SrPt2ZnCd (I-4m2), on the lattice of SrPt2ZnIn; r2SCAN meta-GGA; density of states within about 0.2 eV of the Fermi level 0.367 states/eV per atom; Drude plasma energy (mean over directions) 5.011 eV; Drude plasma energy (in the basal plane) 4.630 eV; Drude plasma energy (along c) 5.698 eV; resistivity times mean free path, ρλ (mean over directions) 16.00 10⁻¹⁶ Ω m²; resistivity times mean free path, ρλ (in the basal plane) 19.01 10⁻¹⁶ Ω m²
Hf$_2$NSc (Cmmm, orthorhombic); HSE06 hybrid DFT; density of states within about 0.2 eV of the Fermi level 0.547 states/eV per atom; mean Fermi velocity 4.280 10⁵ m/s; shear modulus (Hill average) 55.72 GPa; Young's modulus (Hill average) 145.2 GPa; Poisson's ratio (Hill average) 0.303; longitudinal speed of sound in a polycrystal 4.514 km/s
Hf3Te2 (I4/mmm), +0.75% biaxial strain in the (001) plane; rVV10; density of states within about 0.2 eV of the Fermi level 0.579 states/eV per atom; energy relative to the unstrained cell 1.806 meV/atom; mean in-plane stress, positive in tension 1.465 GPa
NVW (P3m1, trigonal); DFT-LDA; density of states within about 0.2 eV of the Fermi level 0.705 states/eV per atom; mean Fermi velocity 5.087 10⁵ m/s
AgPdRhZn (F$\bar{4}$3m, cubic); GGA-PBEsol; density of states within about 0.2 eV of the Fermi level 0.954 states/eV per atom; mean Fermi velocity 2.480 10⁵ m/s; shear modulus (Hill average) 32.81 GPa; Young's modulus (Hill average) 92.60 GPa; elastic constant C11 179.7 GPa; elastic constant C12 170.4 GPa
Zr5In3 (Cmmm), on the lattice of Ti5In3; GGA-PBEsol; density of states within about 0.2 eV of the Fermi level 0.737 states/eV per atom
2H-tantalum diselenide (P6$_3$/mmc, hexagonal); rVV10; density of states within about 0.2 eV of the Fermi level 0.866 states/eV per atom
MgSnTe2 (R-3m), at 0.5 GPa; OFR2; density of states within about 0.2 eV of the Fermi level 0.019 states/eV per atom
Mo$_2$P$_3$ (P$\bar{6}$m2, hexagonal); GGA-PBEsol; density of states within about 0.2 eV of the Fermi level 0.236 states/eV per atom
CaP$_2$Zr (R$\bar{3}$m, rhombohedral); DFT-LDA; density of states within about 0.2 eV of the Fermi level 0.162 states/eV per atom; mean Fermi velocity 5.709 10⁵ m/s
Ba$_2$CuGe$_2$Zn (P$\bar{6}$m2, hexagonal), at the lattice parameters of Ba$_2$CuZnSn$_2$; HSE06 hybrid DFT; density of states within about 0.2 eV of the Fermi level 0.385 states/eV per atom
Ru$_2$ZnZr (P4/mmm, tetragonal); BLYP; density of states within about 0.2 eV of the Fermi level 1.190 states/eV per atom; mean Fermi velocity 2.895 10⁵ m/s
TiIrCoIn (F-43m); OFR2; density of states within about 0.2 eV of the Fermi level 0.363 states/eV per atom; mean Fermi velocity 3.860 10⁵ m/s; spin polarisation near the Fermi level 86.54 %; largest spin moment on one atom 1.156 μB
Ca$_2$GaO$_6$Pt (R$\bar{3}$, rhombohedral), P = 4 GPa; rSCAN; density of states within about 0.2 eV of the Fermi level 0.508 states/eV per atom
CuGaIrPd (F$\bar{4}$3m, cubic); r2SCAN meta-GGA; density of states within about 0.2 eV of the Fermi level 0.338 states/eV per atom; mean Fermi velocity 5.890 10⁵ m/s
TaNb6In (Pm-3); DFT-LDA; density of states within about 0.2 eV of the Fermi level 0.960 states/eV per atom